At the transition-state theory on r2SCAN+rVV10 level, the reaction Ru(tmm)(CO)3 → Ru(tmm)(CO)2* + CO* (Ru(tmm)(CO)3 = tricarbonyl(trimethylenemethane)ruthenium) at a full inhibitor layer of (dimethylamino)dimethyl(octyl)silane (bound by SiMe2(nOct)(NMe2) → SiC12H28N* + ½ H2; 1.1 per nm²) on bare (100) face of TiN (1.78 nm² cell, gas at 10 Pa) (remark: not checked against measurements; from a constrained structure, not a true saddle; other bonds change too; the product can fall back, so it assumes a further step that takes 1 s; the top may be a constrained point on the way into the layer; with estimated vibrations) shows a log10 of the site-normalized net reaction rate in s⁻¹ at 150 °C, with competing channels neglected of -6.9, a log10 of the site-normalized net reaction rate in s⁻¹ at 250 °C, with competing channels neglected of -7.5 and a log10 of the site-normalized net reaction rate in s⁻¹ at 350 °C, with competing channels neglected of -8.4.
According to transition-state theory on HSE06-D3(BJ)//r2SCAN+rVV10, the reaction MoF5* + H2 → MoHF4* + HF on O-MoF5*-bearing amorphous MoO3 surface (4.1 OH per nm², representing native MoOx) formed by O-H* + MoF6 → O-MoF5* + HF (1.46 nm² cell, gas at 10 Pa) (remark: not checked against measurements; from a constrained structure, not a true saddle; one patch of a glass that a learned potential made; the precursor's own reaction is doubtful; with estimated vibrations) has a log10 of the site-normalized net reaction rate in s⁻¹ at 150 °C, with competing channels neglected of -14.1, a log10 of the site-normalized net reaction rate in s⁻¹ at 250 °C, with competing channels neglected of -10.7, a log10 of the site-normalized net reaction rate in s⁻¹ at 350 °C, with competing channels neglected of -8.3 and a log10 of the site-normalized net reaction rate in s⁻¹ at 450 °C, with competing channels neglected of -6.6.
At the transition-state theory on ωB97M-V//r2SCAN+rVV10 level, the reaction [C2H4S2]H* + Hf(NMe2)4 → [C2H4S2]Hf(NMe2)3* + HNMe2 (Hf(NMe2)4 = tetrakis(dimethylamido)hafnium) at a full inhibitor layer of 1,2-ethanedithiol (bound by ethanedithiol + NH2* → C2H5S2* + NH3; 3.4 per nm²), less one molecule per cell, on a-Si3N4 with 4.3 NH2/nm² and 4.3 NH/nm² (1.16 nm² cell, gas at 10 Pa) (remark: not checked against measurements; its edge-sharing tetrahedra may be unusually reactive; one patch of a glass that a learned potential made; the reference layer relaxed to a lower form; the slab has a lower form; with estimated vibrations) shows a log10 of the site-normalized net reaction rate in s⁻¹ at 150 °C, with competing channels neglected of 4.0, a log10 of the site-normalized net reaction rate in s⁻¹ at 250 °C, with competing channels neglected of 2.9 and a log10 of the site-normalized net reaction rate in s⁻¹ at 350 °C, with competing channels neglected of 1.9.
At the transition-state theory on HSE06-D3(BJ)//r2SCAN+rVV10 level, the reaction Ru(PhEt)(Et-chd) → Ru(PhEt)* + Et-chd (Ru(PhEt)(Et-chd) = (1-ethyl-1,4-cyclohexadiene)(ethylbenzene)ruthenium) on a-SiO2 (4.1 Si-CH3/nm²) (1.45 nm² cell, gas at 10 Pa) (remark: r2SCAN+rVV10 missed its lab check on sticking probabilities; a lower path may exist; an upper limit; from a constrained structure, not a true saddle; may include the release of crowding strain; one patch of a glass that a learned potential made; the slab may have a lower form; with estimated vibrations) shows a log10 of the site-normalized net reaction rate in s⁻¹ at 150 °C, with competing channels neglected of -28.3, a log10 of the site-normalized net reaction rate in s⁻¹ at 250 °C, with competing channels neglected of -23.6, a log10 of the site-normalized net reaction rate in s⁻¹ at 350 °C, with competing channels neglected of -20.5 and a log10 of the site-normalized net reaction rate in s⁻¹ at 450 °C, with competing channels neglected of -18.1.
At the transition-state theory on r2SCAN+rVV10 level, the reaction O-H* + InMe3 → O-InMe2* + CH4 (InMe3 = trimethylindium) at a full inhibitor layer of (dimethylamino)trimethylsilane (bound by SiMe3(NMe2) + H* → SiC3H9* + C2H7N; 2.5 per nm²) on amorphous HfO2 with 6.7 OH per nm² (1.19 nm² cell, gas at 10 Pa) (remark: not checked against measurements; one patch of a glass that a learned potential made; with estimated vibrations) shows a log10 of the site-normalized net reaction rate in s⁻¹ at 150 °C, with competing channels neglected of -0.8, a log10 of the site-normalized net reaction rate in s⁻¹ at 250 °C, with competing channels neglected of -1.4 and a log10 of the site-normalized net reaction rate in s⁻¹ at 350 °C, with competing channels neglected of -1.7.
According to transition-state theory on rev-vdW-DF2//r2SCAN+rVV10, the reaction Hf(NMe2)4 → C8H23HfN4* + H* (by C-H scission; Hf(NMe2)4 = tetrakis(dimethylamido)hafnium) at a full inhibitor layer of aniline (bound by aniline → C6H6N* + H*; 3.6 per nm²), less one molecule per cell, on unpassivated (111)-oriented CoSi2 with a terminal Si-Co-Si trilayer (1.10 nm² cell, gas at 10 Pa) (remark: not checked against measurements; an unconfirmed saddle; assumes that the H is carried off; with estimated vibrations) has a log10 of the site-normalized net reaction rate in s⁻¹ at 150 °C, with competing channels neglected of -11.3, a log10 of the site-normalized net reaction rate in s⁻¹ at 250 °C, with competing channels neglected of -10.8 and a log10 of the site-normalized net reaction rate in s⁻¹ at 350 °C, with competing channels neglected of -10.5.
At the transition-state theory on optB88-vdW//r2SCAN+rVV10 level, the reaction Ru(C5H5)* + H2 → RuH(C5H5)* + H* (with that H on an atom that held the fragment) on amorphous Al2O3 (7.2 OH/nm²) after O-H* + RuCp2 → O-Ru(C5H5)* + CpH (1.11 nm² cell, gas at 10 Pa) (remark: not checked against measurements; a bond of the adsorbed molecule is much longer than in the gas; one patch of a glass that a learned potential made; the product can fall back, so it assumes a further step that takes 1 s; the slab has a lower form) shows a log10 of the site-normalized net reaction rate in s⁻¹ at 150 °C, with competing channels neglected of -16.0, a log10 of the site-normalized net reaction rate in s⁻¹ at 250 °C, with competing channels neglected of -15.0, a log10 of the site-normalized net reaction rate in s⁻¹ at 350 °C, with competing channels neglected of -14.3 and a log10 of the site-normalized net reaction rate in s⁻¹ at 450 °C, with competing channels neglected of -13.8.
According to transition-state theory on rev-vdW-DF2//r2SCAN+rVV10, the reaction Mo(CO)6 → Mo(CO)5* + CO* at a full inhibitor layer of aniline (bound by aniline → C6H6N* + ½ H2; 2.7 per nm²), less one molecule per cell, on clean W(110) (1.48 nm² cell, gas at 10 Pa) (remark: not checked against measurements; an upper limit; other bonds change too; with estimated vibrations) has a log10 of the site-normalized net reaction rate in s⁻¹ at 150 °C, with competing channels neglected of 4.2, a log10 of the site-normalized net reaction rate in s⁻¹ at 250 °C, with competing channels neglected of 4.2 and a log10 of the site-normalized net reaction rate in s⁻¹ at 350 °C, with competing channels neglected of 4.1.
According to transition-state theory on optB88-vdW//r2SCAN+rVV10, the reaction Hf(NMe2)4 → Hf(NMe2)3* + NMe2* (Hf(NMe2)4 = tetrakis(dimethylamido)hafnium) at a full inhibitor layer of ethanol (bound by EtOH → C2H5O* + H*; 5.1 per nm²), less one molecule per cell, on clean C54-TiSi2(001) (1.57 nm² cell, gas at 10 Pa) (remark: not checked against measurements; a lower path may exist; from a constrained structure, not a true saddle; the product can fall back, so it assumes a further step that takes 1 s; the slab has a lower form; with estimated vibrations) has a log10 of the site-normalized net reaction rate in s⁻¹ at 150 °C, with competing channels neglected of -22.8, a log10 of the site-normalized net reaction rate in s⁻¹ at 250 °C, with competing channels neglected of -22.1 and a log10 of the site-normalized net reaction rate in s⁻¹ at 350 °C, with competing channels neglected of -21.5.
According to transition-state theory on r2SCAN+rVV10, the reaction Ru(EtCp)2 → Ru(EtCp)* + EtCp* (Ru(EtCp)2 = bis(ethylcyclopentadienyl)ruthenium) at a full inhibitor layer of butyltrihydroxysilane (bound by Si(nBu)(OH)3 → SiC4H11O3* + ½ H2; 5.4 per nm²) on clean Cu(111) (1.48 nm² cell, gas at 10 Pa) (remark: not checked against measurements; a surface atom is drawn up, over an unknown barrier; from a constrained structure, not a true saddle; the final products' energy is unknown; the reference layer relaxed to a lower form; with estimated vibrations) has a log10 of the site-normalized net reaction rate in s⁻¹ at 150 °C, with competing channels neglected of -50.4, a log10 of the site-normalized net reaction rate in s⁻¹ at 250 °C, with competing channels neglected of -40.9 and a log10 of the site-normalized net reaction rate in s⁻¹ at 350 °C, with competing channels neglected of -34.4.
According to transition-state theory on r2SCAN+rVV10, the reaction Si3H8 → SiH(SiH3)2* + H* (opening one of the surface's Si-Ge bonds) on Si0.5Ge0.5(100)-(2×1) slab with one H adsorbed on each atom of the surface dimers (1.22 nm² cell, gas at 10 Pa) (remark: this method missed its lab check on sticking probabilities; one random arrangement of the alloy; with estimated vibrations) has a log10 of the site-normalized net reaction rate in s⁻¹ at 150 °C, with competing channels neglected of -19.5, a log10 of the site-normalized net reaction rate in s⁻¹ at 250 °C, with competing channels neglected of -15.7, a log10 of the site-normalized net reaction rate in s⁻¹ at 350 °C, with competing channels neglected of -13.1 and a log10 of the site-normalized net reaction rate in s⁻¹ at 450 °C, with competing channels neglected of -11.2.
At the transition-state theory on rev-vdW-DF2//r2SCAN+rVV10 level, the reaction Ru(EtCp)2 → Ru(EtCp)* + EtCp* (Ru(EtCp)2 = bis(ethylcyclopentadienyl)ruthenium) at a full inhibitor layer of (dimethylamino)trimethylsilane (bound by SiMe3(NMe2) → SiC5H14N* + ½ H2; 0.9 per nm²) on bare NiSi(010), in the setting Pnma, whose b is the shortest axis (1.13 nm² cell, gas at 10 Pa) (remark: not checked against measurements; from a constrained structure, not a true saddle; the slab has a lower form; with estimated vibrations) shows a log10 of the site-normalized net reaction rate in s⁻¹ at 150 °C, with competing channels neglected of -13.0, a log10 of the site-normalized net reaction rate in s⁻¹ at 250 °C, with competing channels neglected of -10.8 and a log10 of the site-normalized net reaction rate in s⁻¹ at 350 °C, with competing channels neglected of -9.3.
At the transition-state theory on optB88-vdW//r2SCAN+rVV10 level, the reaction RuCp2 → Ru(C5H5)* + C5H5* (RuCp2 = bis(cyclopentadienyl)ruthenium) on disordered RuO2 layer on Ru(0001), with 3.8 OH per nm² (a model of ruthenium's native oxide) (1.57 nm² cell, gas at 10 Pa) (remark: r2SCAN+rVV10 missed its lab check on sticking probabilities; a lower path may exist; a structure isn't fully relaxed; its electronic state is in doubt; one patch of a glass that a learned potential made; the product can fall back, so it assumes a further step that takes 1 s; the saddle may be that of another motion) shows a log10 of the site-normalized net reaction rate in s⁻¹ at 150 °C, with competing channels neglected of -6.8, a log10 of the site-normalized net reaction rate in s⁻¹ at 250 °C, with competing channels neglected of -8.1, a log10 of the site-normalized net reaction rate in s⁻¹ at 350 °C, with competing channels neglected of -9.0 and a log10 of the site-normalized net reaction rate in s⁻¹ at 450 °C, with competing channels neglected of -9.7.
According to transition-state theory on optB88-vdW//r2SCAN+rVV10, the reaction Si(OH)(OtBu)3 → Si(OH)(OtBu)2* + OtBu* (Si(OH)(OtBu)3 = tris(tert-butoxy)(hydroxy)silane) at a full inhibitor layer of butanethiol (bound by BuSH → C4H9S* + ½ H2; 5.9 per nm²), less one molecule per cell, on clean Mo(110) (1.54 nm² cell, gas at 10 Pa) (remark: not checked against measurements; a structure isn't fully relaxed; a surface atom is drawn up, over an unknown barrier; from a constrained structure, not a true saddle; the final products' energy is unknown; the inhibitors move aside, over an unknown barrier; with estimated vibrations) has a log10 of the site-normalized net reaction rate in s⁻¹ at 150 °C, with competing channels neglected of -90.3, a log10 of the site-normalized net reaction rate in s⁻¹ at 250 °C, with competing channels neglected of -73.8 and a log10 of the site-normalized net reaction rate in s⁻¹ at 350 °C, with competing channels neglected of -62.6.
At the transition-state theory on r2SCAN+rVV10 level, the reaction Ru(cymene)(C6H7)* + H2 → RuH(C6H7)(cymene·H)* on Cu2O(100) with 5.6 bridging OH per nm² (a model of copper's native oxide), carrying the product of Ru(cymene)(chd) → C16H21Ru* + H* (by C-H scission, and then H2O leaves to the gas, taking the surface's OH with it) (1.43 nm² cell, gas at 10 Pa) (remark: not checked against measurements; a lower path may exist; the precursor's own reaction is doubtful; the product can fall back, so it assumes a further step that takes 1 s; with estimated vibrations) shows a log10 of the site-normalized net reaction rate in s⁻¹ at 150 °C, with competing channels neglected of -21.3, a log10 of the site-normalized net reaction rate in s⁻¹ at 250 °C, with competing channels neglected of -19.1, a log10 of the site-normalized net reaction rate in s⁻¹ at 350 °C, with competing channels neglected of -17.7 and a log10 of the site-normalized net reaction rate in s⁻¹ at 450 °C, with competing channels neglected of -16.7.